Sr2FeTiO6 in #123 was studied in r2SCAN+U, where its atomic volume equals 11.7 Å³/atom.